Relaxed structures from a DFT study of Bi on Si's site in Si2N2O (Cmc21)

They can include metastable forms and reference structures, such as a clean host or a free molecule. Learned potentials proposed many of the starting structures, and made any amorphous part.

A periodic cell (BiN64O32Si63, charge -3), relaxed in HSE06:
160
Lattice="4.4423 8.2515 -9.7118 -4.4423 -8.2515 -9.7118 -13.327 -2.7505 0" pbc="T T T"
N -1.927 -0.726 -18.671
Si -11.736 -3.571 -16.969
Si -10.452 -0.809 -16.993
Si -7.312 -0.796 -17.005
Si -1.569 -0.836 -16.989
O -13.317 -3.896 -16.77
O -8.891 -1.123 -16.718
N -11.402 -2.036 -16.255
N -6.415 -2.073 -16.236
N -2.485 -2.083 -16.237
N -6.885 0.661 -16.208
N -1.97 0.651 -16.229
Si -7.334 -4.666 -14.56
Si -11.79 -1.902 -14.578
Si -6.02 -1.921 -14.57
Si -2.861 -1.93 -14.567
Si -10.447 0.843 -14.581
Si -7.292 0.824 -14.58
Si -1.592 0.822 -14.574
Si -10.484 -4.667 -14.491
O -0.034 1.206 -14.357
O -8.893 -4.319 -14.343
O -4.439 -1.623 -14.34
O -8.875 1.141 -14.331
N -11.447 -3.394 -13.851
N -10.786 -6.22 -13.829
N -6.402 -3.427 -13.803
N -2.481 -3.433 -13.808
N -6.913 -0.675 -13.794
N -1.946 -0.686 -13.808
N -10.868 -0.644 -13.837
N -6.405 2.078 -13.797
N -2.523 2.059 -13.814
Si -10.508 -0.806 -12.16
Si 1.57 4.689 -12.153
Si -7.326 -6.35 -12.13
Si -10.436 -6.239 -12.083
Si -11.704 -3.59 -12.112
Si -6.029 -3.583 -12.132
Si -2.868 -3.578 -12.144
Si -7.331 -0.829 -12.141
Si -1.546 -0.834 -12.138
Si -6.036 1.917 -12.137
Si -2.889 1.917 -12.149
Si -1.582 4.676 -12.145
O -8.916 -1.083 -11.991
O -8.863 -6.74 -11.935
O -13.322 -3.875 -11.887
O -4.446 -3.86 -11.908
O -4.461 1.617 -11.89
O -0.003 4.36 -11.927
N -10.674 -4.716 -11.585
N -15.318 -7.592 -11.384
N -11.373 -7.55 -11.388
N -6.883 -4.861 -11.368
N -6.405 -2.069 -11.378
N -2.481 -2.077 -11.383
N -11.514 -1.968 -11.443
N -10.824 0.721 -11.392
N -6.934 0.667 -11.359
N -2.004 0.661 -11.389
N -6.415 3.408 -11.36
N -2.488 3.418 -11.387
N 1.933 6.193 -11.391
Si -11.891 -1.854 -9.753
Si -16.112 -10.21 -9.713
Si -5.926 -7.501 -9.722
Si -14.906 -7.423 -9.723
Si -11.736 -7.378 -9.695
Si -7.161 -4.811 -9.668
Si -6.002 -1.925 -9.71
Si -2.861 -1.91 -9.718
Si -10.471 0.85 -9.712
Si -7.311 0.821 -9.687
Si -1.625 0.849 -9.727
Si -6.006 3.555 -9.698
Si -2.871 3.574 -9.718
Si -1.607 6.332 -9.711
Si 1.548 6.329 -9.715
O -4.356 -7.222 -9.531
O -13.359 -7.132 -9.53
O -4.434 -1.543 -9.499
O -8.886 1.151 -9.467
O -0.108 1.35 -9.535
O -4.44 3.91 -9.502
O -0.022 6.646 -9.476
Bi -9.303 -2.865 -9.184
O -8.644 -4.849 -9.141
N -11.465 -8.995 -8.979
N -15.27 -8.929 -8.952
N -6.296 -3.449 -8.968
N -2.52 -3.426 -8.964
N -11.539 -3.282 -8.978
N -1.931 -0.668 -8.958
N -2.569 2.061 -8.957
N -1.94 4.798 -8.963
N 1.928 4.832 -8.957
N -10.89 -6.263 -8.919
N -6.66 -6.248 -8.889
N -6.958 -0.7 -8.929
N -10.898 -0.621 -8.948
N -6.373 2.055 -8.929
N -6.88 4.804 -8.926
Si -10.451 -6.311 -7.379
Si -7.317 -6.337 -7.306
Si -11.733 -3.565 -7.343
Si -6.013 -3.579 -7.275
Si -2.87 -3.556 -7.287
Si -10.46 -0.863 -7.271
Si -1.537 -0.814 -7.284
Si -2.867 1.933 -7.273
Si -1.591 4.686 -7.285
Si 1.558 4.665 -7.281
Si -7.324 -0.8 -7.237
Si -5.996 1.946 -7.241
O -8.866 -6.663 -7.01
O -13.319 -3.893 -7.004
O -4.434 -3.865 -7.003
O -4.427 1.618 -7.012
O -0.02 4.382 -7.048
O -8.883 -0.835 -6.822
N -15.267 -7.542 -6.541
N -10.843 -4.817 -6.535
N -6.904 -4.838 -6.521
N -11.399 -2.064 -6.484
N -6.416 -2.077 -6.52
N -2.498 -2.043 -6.541
N -10.901 0.668 -6.515
N -6.866 0.684 -6.507
N -1.928 0.698 -6.528
N -6.381 3.447 -6.496
N -2.492 3.436 -6.521
Si -10.469 -4.679 -4.889
Si -7.326 -4.685 -4.869
Si -2.877 -1.91 -4.87
Si -10.448 0.82 -4.872
Si -11.755 -1.928 -4.839
Si -6.036 -1.928 -4.849
Si -7.288 0.835 -4.844
Si -1.569 0.843 -4.85
O -8.892 -4.362 -4.614
O -4.453 -1.619 -4.63
O -0.003 1.14 -4.559
O -8.877 1.157 -4.639
N -11.37 -3.437 -4.087
N -6.401 -3.444 -4.103
N -2.481 -3.408 -4.111
N -10.833 -0.677 -4.089
N -6.948 -0.692 -4.1
N -1.961 -0.671 -4.107
N -2.494 2.08 -4.099
Si -11.743 -3.591 -2.429
Si -10.438 -0.828 -2.431
Si -7.294 -0.782 -2.414
Si -1.571 -0.829 -2.44
O -13.324 -3.909 -2.203
O -8.871 -1.132 -2.192
N -11.316 -2.103 -1.671
N -6.397 -2.076 -1.679
N -1.915 0.667 -1.674

A periodic cell (BiN64O32Si63, charge -2, net moment 1 μB), relaxed in HSE06:
160
Lattice="4.4423 8.2515 -9.7118 -4.4423 -8.2515 -9.7118 -13.327 -2.7505 0" pbc="T T T"
N -1.918 -0.731 -18.666
Si -11.744 -3.571 -16.99
Si -10.428 -0.814 -17.003
Si -7.298 -0.811 -17.005
Si -1.569 -0.842 -16.985
O -13.316 -3.901 -16.761
O -8.873 -1.15 -16.716
N -11.395 -2.039 -16.27
N -6.397 -2.087 -16.235
N -2.49 -2.09 -16.239
N -1.958 0.646 -16.221
N -6.881 0.666 -16.233
Si -11.789 -1.894 -14.603
Si -6.025 -1.934 -14.566
Si -2.873 -1.936 -14.572
Si -10.431 0.848 -14.588
Si -7.283 0.825 -14.597
Si -1.596 0.824 -14.567
Si -10.483 -4.67 -14.538
Si -7.333 -4.676 -14.55
O -8.902 -4.337 -14.329
O -4.447 -1.642 -14.328
O -8.863 1.135 -14.324
O -0.03 1.184 -14.341
N -11.446 -3.401 -13.875
N -10.818 -6.193 -13.81
N -6.415 -3.434 -13.785
N -2.476 -3.436 -13.813
N -6.921 -0.681 -13.804
N -1.977 -0.68 -13.812
N -10.864 -0.648 -13.848
N -6.393 2.077 -13.817
N -2.514 2.069 -13.811
Si -11.807 -3.56 -12.185
Si -10.52 -0.779 -12.176
Si -6.033 1.926 -12.154
Si 1.563 4.694 -12.16
Si -10.447 -6.256 -12.085
Si -7.288 -6.337 -12.101
Si -6.007 -3.585 -12.119
Si -2.848 -3.58 -12.142
Si -7.316 -0.82 -12.146
Si -1.604 -0.823 -12.145
Si -2.893 1.927 -12.147
Si -1.583 4.677 -12.143
O -8.92 -1.067 -11.955
O -8.86 -6.609 -11.889
O -13.368 -3.882 -11.937
O -4.425 -3.852 -11.917
O -4.463 1.622 -11.898
O -0.005 4.359 -11.935
N -10.768 -4.698 -11.547
N -15.285 -7.587 -11.387
N -11.368 -7.548 -11.392
N -6.403 -2.07 -11.365
N -2.472 -2.084 -11.377
N -11.477 -2.001 -11.437
N -10.841 0.718 -11.396
N -6.932 0.675 -11.378
N -2.021 0.662 -11.384
N -6.411 3.414 -11.374
N -2.491 3.423 -11.381
N 1.937 6.188 -11.39
N -6.794 -4.883 -11.308
Bi -9.429 -3.346 -10.375
Si -16.112 -10.2 -9.723
Si -5.925 -7.503 -9.71
Si -14.873 -7.419 -9.721
Si -11.703 -7.386 -9.683
Si -11.9 -1.875 -9.7
Si -5.934 -1.91 -9.707
Si -2.819 -1.9 -9.707
Si -10.473 0.832 -9.717
Si -7.308 0.812 -9.707
Si -1.612 0.863 -9.724
Si -6.009 3.557 -9.711
Si -2.876 3.571 -9.71
Si -1.595 6.32 -9.705
Si 1.558 6.323 -9.714
Si -7.057 -4.77 -9.593
O -0.107 1.422 -9.607
O -4.357 -7.196 -9.53
O -13.322 -7.114 -9.508
O -4.38 -1.484 -9.511
O -8.886 1.121 -9.481
O -4.445 3.91 -9.496
O -0.012 6.637 -9.469
N -11.454 -9.002 -8.979
N -15.246 -8.93 -8.962
N -10.767 -6.287 -8.972
O -8.528 -4.61 -8.993
N -6.146 -3.439 -8.952
N -2.497 -3.424 -8.961
N -11.68 -3.328 -8.972
N -6.917 -0.702 -8.956
N -1.875 -0.663 -8.951
N -10.896 -0.642 -8.965
N -1.931 4.788 -8.956
N 1.939 4.823 -8.959
N -6.68 -6.258 -8.872
N -6.387 2.055 -8.945
N -2.584 2.054 -8.948
N -6.892 4.806 -8.941
Si -10.422 -6.305 -7.395
Si -11.78 -3.587 -7.355
Si -7.297 -6.335 -7.277
Si -5.945 -3.577 -7.25
Si -2.837 -3.557 -7.282
Si -10.486 -0.848 -7.306
Si -7.318 -0.837 -7.284
Si -1.531 -0.808 -7.264
Si -6.03 1.923 -7.262
Si -2.897 1.923 -7.268
Si -1.577 4.664 -7.278
Si 1.571 4.657 -7.287
O -8.895 -1.148 -7.1
O -8.848 -6.639 -6.984
O -4.463 1.596 -7
O -0.002 4.342 -7.035
O -13.336 -3.895 -6.882
O -4.385 -3.888 -6.94
N -10.84 -4.817 -6.562
N -15.227 -7.546 -6.549
N -6.863 -4.832 -6.515
N -11.367 -2.078 -6.516
N -6.388 -2.071 -6.522
N -2.5 -2.04 -6.542
N -10.828 0.672 -6.533
N -6.953 0.672 -6.527
N -1.952 0.7 -6.52
N -6.394 3.433 -6.516
N -2.507 3.428 -6.514
Si -10.464 -4.68 -4.914
Si -7.316 -4.676 -4.871
Si -11.744 -1.938 -4.867
Si -2.87 -1.909 -4.871
Si -10.448 0.815 -4.864
Si -6.022 -1.924 -4.847
Si -7.298 0.829 -4.841
Si -1.565 0.842 -4.848
O -8.886 -4.357 -4.644
O -4.444 -1.613 -4.615
O -8.879 1.136 -4.62
O 0.008 1.145 -4.599
N -11.365 -3.44 -4.105
N -6.404 -3.432 -4.099
N -2.474 -3.41 -4.115
N -10.83 -0.685 -4.101
N -6.932 -0.684 -4.099
N -1.956 -0.669 -4.103
N -2.486 2.078 -4.075
Si -11.74 -3.587 -2.444
Si -10.433 -0.831 -2.439
Si -7.289 -0.791 -2.414
Si -1.568 -0.836 -2.438
O -13.319 -3.901 -2.206
O -8.864 -1.136 -2.203
N -11.318 -2.097 -1.681
N -6.388 -2.072 -1.674
N -1.931 0.649 -1.658

A periodic cell (BiN64O32Si63, charge -1), relaxed in HSE06:
160
Lattice="4.4423 8.2515 -9.7118 -4.4423 -8.2515 -9.7118 -13.327 -2.7505 0" pbc="T T T"
N -1.917 -0.727 -18.669
Si -11.756 -3.568 -17.005
Si -10.416 -0.817 -17.007
Si -7.284 -0.809 -17.004
Si -1.578 -0.835 -16.985
O -13.326 -3.887 -16.751
O -8.854 -1.159 -16.755
N -11.384 -2.04 -16.279
N -6.385 -2.069 -16.228
N -2.499 -2.089 -16.243
N -6.903 0.695 -16.247
N -1.975 0.656 -16.231
Si -10.495 -4.693 -14.587
Si -11.789 -1.903 -14.616
Si -6.031 -1.933 -14.553
Si -2.883 -1.934 -14.575
Si -10.429 0.817 -14.56
Si -7.289 0.833 -14.581
Si -1.605 0.835 -14.573
Si -7.357 -4.66 -14.532
O -0.031 1.181 -14.354
O -8.931 -4.329 -14.315
O -4.456 -1.654 -14.318
O -8.862 1.126 -14.301
N -10.767 -6.275 -13.944
N -11.471 -3.431 -13.912
N -6.439 -3.422 -13.768
N -2.479 -3.427 -13.807
N -10.839 -0.694 -13.82
N -6.919 -0.671 -13.803
N -2.016 -0.663 -13.818
N -6.399 2.093 -13.822
N -2.523 2.068 -13.792
Si -10.532 -6.365 -12.24
Si -11.882 -3.587 -12.249
Si -7.346 -6.289 -12.063
Si -6.014 -3.579 -12.102
Si -2.863 -3.587 -12.135
Si -10.456 -0.871 -12.146
Si -7.3 -0.842 -12.133
Si -1.686 -0.789 -12.145
Si -6.066 1.937 -12.148
Si -2.929 1.942 -12.133
Si -1.559 4.652 -12.129
Si 1.588 4.652 -12.144
O -8.937 -6.521 -11.864
O -4.437 -3.928 -11.924
O -13.445 -3.719 -11.933
O -8.874 -1.198 -11.913
O -4.499 1.653 -11.895
O 0.016 4.327 -11.904
N -11.163 -4.952 -11.681
N -15.255 -7.567 -11.378
N -11.344 -7.633 -11.41
N -11.377 -2.123 -11.39
N -6.333 -2.054 -11.363
N -2.497 -2.085 -11.37
N -10.817 0.651 -11.391
N -6.961 0.676 -11.388
N -6.442 3.427 -11.376
N -2.495 3.426 -11.366
N 1.957 6.16 -11.383
N -6.934 -4.792 -11.267
N -2.103 0.671 -11.349
Bi -10.031 -4.286 -9.917
Si -16.138 -10.176 -9.719
Si -5.952 -7.484 -9.707
Si -14.849 -7.401 -9.713
Si -11.683 -7.386 -9.731
Si -11.88 -1.864 -9.727
Si -5.868 -1.898 -9.704
Si -2.801 -1.884 -9.688
Si -10.456 0.806 -9.713
Si -7.307 0.792 -9.709
Si -1.625 0.872 -9.714
Si -6.028 3.563 -9.716
Si -2.888 3.587 -9.699
Si -1.572 6.326 -9.707
Si 1.579 6.305 -9.712
O -0.09 1.381 -9.63
O -4.384 -7.151 -9.519
O -13.278 -7.083 -9.498
Si -7.018 -4.664 -9.52
O -4.337 -1.402 -9.488
O -8.88 1.099 -9.454
O -4.461 3.911 -9.496
O 0.008 6.625 -9.47
N -15.232 -8.917 -8.966
N -11.369 -8.931 -8.965
N -10.724 -6.206 -8.983
N -5.939 -3.445 -8.962
N -10.867 -0.683 -8.962
N -6.911 -0.73 -8.973
N -6.39 2.048 -8.966
N -6.918 4.818 -8.956
N 1.947 4.798 -8.96
N -6.757 -6.239 -8.909
N -2.461 -3.408 -8.939
N -11.672 -3.317 -8.895
N -1.848 -0.652 -8.928
N -2.557 2.081 -8.923
N -1.96 4.82 -8.939
O -8.291 -4.294 -8.623
Si -10.419 -6.296 -7.325
Si -7.284 -6.297 -7.28
Si -2.8 -3.559 -7.257
Si -7.319 -0.879 -7.312
Si -10.474 -0.844 -7.289
Si -6.039 1.907 -7.288
Si -2.907 1.941 -7.251
Si -1.584 4.672 -7.267
Si 1.567 4.655 -7.288
Si -5.879 -3.586 -7.24
Si -11.818 -3.548 -7.244
Si -1.56 -0.784 -7.233
O -8.897 -1.182 -7.085
O -8.85 -6.604 -6.988
O -4.471 1.596 -7.011
O -0.009 4.336 -7.044
O -4.333 -3.895 -6.873
O -13.358 -3.87 -6.842
N -6.974 0.643 -6.581
N -6.403 3.426 -6.556
N -15.193 -7.557 -6.532
N -6.771 -4.855 -6.475
N -10.847 -4.797 -6.548
N -6.371 -2.089 -6.529
N -11.396 -2.046 -6.487
N -2.488 -2.038 -6.517
N -10.829 0.673 -6.531
N -1.971 0.719 -6.488
N -2.524 3.447 -6.494
Si -10.45 -4.657 -4.884
Si -7.288 -4.679 -4.861
Si -6.013 -1.946 -4.852
Si -10.455 0.827 -4.859
Si -7.319 0.776 -4.909
Si -11.769 -1.908 -4.829
Si -2.871 -1.923 -4.847
Si -1.596 0.858 -4.811
O -8.869 -4.344 -4.67
O -4.444 -1.62 -4.599
O -8.879 1.131 -4.631
O -0.018 1.16 -4.566
N -11.372 -3.422 -4.096
N -6.384 -3.442 -4.081
N -2.469 -3.433 -4.101
N -10.841 -0.665 -4.085
N -6.957 -0.719 -4.12
N -1.978 -0.664 -4.085
N -2.517 2.1 -4.035
Si -11.763 -3.566 -2.431
Si -7.304 -0.863 -2.436
Si -10.439 -0.823 -2.426
Si -1.596 -0.819 -2.423
O -13.343 -3.853 -2.193
O -8.877 -1.175 -2.199
N -11.345 -2.072 -1.676
N -6.378 -2.097 -1.668
N -1.989 0.674 -1.648

A periodic cell (BiN64O32Si63, charge +1), relaxed in HSE06:
160
Lattice="4.4423 8.2515 -9.7118 -4.4423 -8.2515 -9.7118 -13.327 -2.7505 0" pbc="T T T"
N -1.953 -0.678 -18.667
Si -11.765 -3.57 -17.014
Si -7.316 -0.866 -16.987
Si -10.443 -0.822 -17.005
Si -1.573 -0.828 -16.996
O -13.331 -3.9 -16.76
O -8.884 -1.179 -16.745
N -11.4 -2.047 -16.274
N -6.376 -2.089 -16.239
N -2.5 -2.067 -16.242
N -6.936 0.638 -16.209
N -1.939 0.683 -16.243
Si -10.458 -4.67 -14.605
Si -7.324 -4.667 -14.564
Si -11.771 -1.892 -14.611
Si -6.006 -1.93 -14.567
Si -2.867 -1.918 -14.571
Si -10.441 0.828 -14.561
Si -1.576 0.839 -14.571
Si -7.312 0.809 -14.539
O -8.897 -4.335 -14.325
O -4.438 -1.608 -14.322
O -8.875 1.138 -14.288
O -0.007 1.179 -14.326
N -10.799 -6.221 -13.896
N -11.419 -3.418 -13.89
N -6.39 -3.434 -13.809
N -2.476 -3.417 -13.81
N -10.829 -0.685 -13.814
N -6.927 -0.695 -13.798
N -1.951 -0.669 -13.818
N -6.387 2.075 -13.824
N -2.508 2.078 -13.822
Si -10.437 -6.407 -12.246
Si -5.98 -3.57 -12.15
Si -11.808 -3.523 -12.243
Si -2.889 1.928 -12.152
Si -7.292 -6.323 -12.124
Si -2.845 -3.573 -12.14
Si -10.433 -0.831 -12.145
Si -7.295 -0.844 -12.127
Si -1.597 -0.813 -12.147
Si -6.024 1.926 -12.146
Si -1.565 4.656 -12.146
Si 1.576 4.667 -12.142
O -8.879 -6.61 -11.857
O -13.341 -3.859 -11.905
O -4.415 -3.898 -11.91
O -8.87 -1.179 -11.894
O -4.456 1.61 -11.909
O 0.007 4.334 -11.905
N -10.832 -4.827 -11.664
N -15.257 -7.564 -11.378
N -11.36 -7.593 -11.405
N -6.886 -4.819 -11.369
N -11.354 -2.095 -11.37
N -6.347 -2.072 -11.374
N -2.462 -2.075 -11.376
N -10.823 0.67 -11.383
N -6.938 0.675 -11.391
N -1.989 0.678 -11.385
N -6.399 3.431 -11.391
N -2.498 3.424 -11.386
N 1.947 6.175 -11.384
Si -16.192 -10.166 -9.716
Si -11.766 -7.516 -9.733
Si -14.892 -7.413 -9.71
Si -6.002 -7.436 -9.71
Bi -10.343 -4.592 -9.735
Si -7.08 -4.634 -9.682
Si -5.913 -1.891 -9.716
Si -2.815 -1.898 -9.703
Si -11.838 -1.805 -9.729
Si -10.441 0.845 -9.712
Si -7.298 0.816 -9.717
Si -1.61 0.858 -9.719
Si -6.019 3.582 -9.721
Si -2.889 3.575 -9.716
Si -1.567 6.289 -9.717
Si 1.569 6.329 -9.713
O -0.06 1.322 -9.553
O -13.307 -7.091 -9.488
O -4.438 -7.091 -9.472
O -4.365 -1.476 -9.492
O -8.869 1.133 -9.465
O -4.453 3.929 -9.486
O -0.005 6.645 -9.47
O -8.535 -3.975 -9.266
N -11.415 -9 -8.962
N -15.26 -8.922 -8.964
N -6.921 -6.177 -8.954
N -6.107 -3.436 -8.959
N -10.842 -0.656 -8.951
N -6.913 -0.703 -8.973
N -6.379 2.066 -8.971
N -2.56 2.061 -8.952
N -6.947 4.824 -8.97
N -1.932 4.788 -8.958
N 1.958 4.828 -8.955
N -10.769 -6.382 -8.89
N -2.48 -3.416 -8.943
N -11.61 -3.294 -8.869
N -1.864 -0.669 -8.947
Si -7.286 -6.313 -7.273
Si -5.921 -3.573 -7.254
Si -2.831 -3.571 -7.263
Si -7.307 -0.85 -7.308
Si -10.452 -0.82 -7.277
Si -1.583 -0.804 -7.255
Si -6.027 1.92 -7.298
Si -2.901 1.928 -7.274
Si -1.562 4.652 -7.283
Si 1.578 4.674 -7.284
Si -10.445 -6.379 -7.203
Si -11.819 -3.539 -7.177
O -8.882 -1.179 -7.073
O -8.86 -6.61 -6.99
O -4.464 1.598 -7.012
O 0.01 4.334 -7.042
O -13.361 -3.89 -6.897
O -4.377 -3.923 -6.932
N -6.964 0.668 -6.568
N -6.394 3.437 -6.557
N -15.217 -7.561 -6.529
N -10.84 -4.818 -6.55
N -6.897 -4.804 -6.539
N -6.362 -2.069 -6.536
N -2.505 -2.052 -6.523
N -11.382 -2.039 -6.485
N -10.813 0.689 -6.526
N -1.962 0.701 -6.516
N -2.506 3.431 -6.522
Si -10.455 -4.662 -4.857
Si -7.307 -4.664 -4.87
Si -6.004 -1.928 -4.859
Si -10.449 0.839 -4.852
Si -7.325 0.802 -4.902
Si -11.763 -1.895 -4.818
Si -2.87 -1.92 -4.848
Si -1.581 0.839 -4.843
O -8.882 -4.338 -4.653
O -4.44 -1.6 -4.595
O -8.877 1.151 -4.612
O -0.01 1.166 -4.589
N -11.382 -3.423 -4.101
N -6.385 -3.432 -4.104
N -2.484 -3.43 -4.1
N -10.828 -0.661 -4.083
N -6.942 -0.69 -4.117
N -1.953 -0.673 -4.095
N -2.513 2.077 -4.086
Si -11.759 -3.575 -2.426
Si -7.311 -0.858 -2.448
Si -10.45 -0.822 -2.418
Si -1.574 -0.832 -2.428
O -13.33 -3.894 -2.185
O -8.879 -1.154 -2.181
N -11.379 -2.065 -1.676
N -6.382 -2.087 -1.68
N -1.95 0.674 -1.665

A periodic cell (BiN64O32Si63, net moment 1 μB), relaxed in HSE06:
160
Lattice="4.4423 8.2515 -9.7118 -4.4423 -8.2515 -9.7118 -13.327 -2.7505 0" pbc="T T T"
N -1.958 -0.687 -18.665
Si -11.767 -3.57 -17.007
Si -7.309 -0.851 -16.993
Si -10.435 -0.823 -17.004
Si -1.584 -0.83 -16.992
O -13.337 -3.892 -16.759
O -8.877 -1.185 -16.749
N -11.401 -2.044 -16.275
N -6.382 -2.086 -16.234
N -2.504 -2.077 -16.243
N -6.924 0.646 -16.211
N -1.96 0.675 -16.24
Si -10.482 -4.682 -14.593
Si -7.343 -4.665 -14.551
Si -11.782 -1.897 -14.611
Si -6.019 -1.934 -14.561
Si -2.875 -1.927 -14.574
Si -10.433 0.822 -14.555
Si -1.593 0.839 -14.572
Si -7.302 0.812 -14.546
O -8.917 -4.336 -14.322
O -4.447 -1.632 -14.321
O -8.868 1.129 -14.279
O -0.022 1.183 -14.34
N -10.792 -6.251 -13.921
N -11.447 -3.423 -13.899
N -6.416 -3.429 -13.792
N -2.476 -3.422 -13.81
N -10.835 -0.69 -13.814
N -6.921 -0.69 -13.791
N -1.984 -0.664 -13.82
N -6.392 2.079 -13.818
N -2.519 2.076 -13.815
Si -10.487 -6.394 -12.245
Si -11.836 -3.549 -12.24
Si -7.323 -6.301 -12.094
Si -5.993 -3.571 -12.134
Si -2.852 -3.579 -12.139
Si -10.441 -0.851 -12.142
Si -7.294 -0.847 -12.121
Si -1.634 -0.803 -12.149
Si -6.043 1.93 -12.142
Si -2.907 1.934 -12.146
Si -1.563 4.652 -12.14
Si 1.582 4.66 -12.141
O -8.911 -6.572 -11.862
O -4.425 -3.912 -11.925
O -13.388 -3.8 -11.924
O -8.869 -1.19 -11.898
O -4.474 1.629 -11.901
O 0.01 4.33 -11.906
N -10.992 -4.889 -11.68
N -15.266 -7.57 -11.377
N -11.364 -7.616 -11.405
N -11.356 -2.109 -11.377
N -6.332 -2.065 -11.362
N -2.472 -2.082 -11.374
N -10.818 0.662 -11.385
N -6.946 0.673 -11.385
N -2.035 0.676 -11.373
N -6.422 3.429 -11.381
N -2.499 3.423 -11.378
N 1.946 6.171 -11.381
N -6.909 -4.797 -11.323
Bi -10.147 -4.511 -9.789
Si -16.187 -10.171 -9.712
Si -11.745 -7.469 -9.725
Si -14.89 -7.412 -9.709
Si -6.003 -7.442 -9.703
Si -11.843 -1.852 -9.722
Si -5.863 -1.888 -9.708
Si -2.799 -1.886 -9.696
Si -10.448 0.822 -9.709
Si -7.3 0.798 -9.709
Si -1.605 0.863 -9.719
Si -6.029 3.573 -9.715
Si -2.892 3.574 -9.709
Si -1.579 6.299 -9.712
Si 1.566 6.319 -9.711
Si -7.01 -4.6 -9.611
O -0.062 1.341 -9.589
O -13.313 -7.105 -9.493
O -4.434 -7.111 -9.48
O -4.333 -1.397 -9.504
O -8.872 1.108 -9.455
O -4.46 3.915 -9.489
O -0.008 6.63 -9.469
N -11.411 -8.985 -8.963
N -15.267 -8.921 -8.959
O -8.322 -3.897 -8.952
N -5.916 -3.449 -8.962
N -10.85 -0.674 -8.954
N -6.903 -0.723 -8.971
N -6.387 2.056 -8.967
N -6.944 4.821 -8.963
N 1.956 4.817 -8.957
N -10.797 -6.32 -8.906
N -6.881 -6.176 -8.94
N -2.484 -3.411 -8.937
N -11.624 -3.326 -8.89
N -1.842 -0.663 -8.939
N -2.555 2.065 -8.94
N -1.947 4.794 -8.949
Si -7.29 -6.304 -7.273
Si -2.809 -3.566 -7.25
Si -7.309 -0.87 -7.31
Si -10.458 -0.836 -7.282
Si -6.035 1.913 -7.291
Si -2.904 1.931 -7.265
Si -1.573 4.656 -7.276
Si 1.573 4.662 -7.286
Si -10.458 -6.355 -7.249
Si -5.871 -3.579 -7.242
Si -11.813 -3.548 -7.22
Si -1.566 -0.794 -7.245
O -8.884 -1.178 -7.07
O -8.865 -6.587 -7.004
O -4.469 1.599 -7.012
O 0.001 4.332 -7.044
O -13.355 -3.877 -6.871
O -4.34 -3.921 -6.852
N -6.967 0.652 -6.575
N -6.405 3.431 -6.554
N -15.192 -7.558 -6.528
N -10.852 -4.817 -6.542
N -6.851 -4.814 -6.526
N -6.354 -2.08 -6.535
N -11.383 -2.05 -6.487
N -2.492 -2.043 -6.517
N -10.822 0.678 -6.528
N -1.968 0.708 -6.502
N -2.515 3.434 -6.509
Si -10.458 -4.663 -4.867
Si -7.303 -4.666 -4.873
Si -6.005 -1.937 -4.856
Si -10.455 0.828 -4.856
Si -7.326 0.783 -4.908
Si -11.768 -1.906 -4.826
Si -2.868 -1.92 -4.845
Si -1.59 0.848 -4.827
O -8.881 -4.339 -4.663
O -4.44 -1.609 -4.593
O -8.881 1.135 -4.622
O -0.015 1.162 -4.582
N -11.382 -3.425 -4.093
N -6.384 -3.439 -4.097
N -2.474 -3.43 -4.098
N -10.84 -0.666 -4.083
N -6.952 -0.709 -4.119
N -1.966 -0.666 -4.086
N -2.517 2.089 -4.06
Si -11.768 -3.572 -2.425
Si -7.316 -0.865 -2.442
Si -10.454 -0.826 -2.42
Si -1.59 -0.822 -2.42
O -13.342 -3.874 -2.181
O -8.887 -1.171 -2.192
N -11.378 -2.067 -1.671
N -6.386 -2.096 -1.676
N -1.976 0.681 -1.653
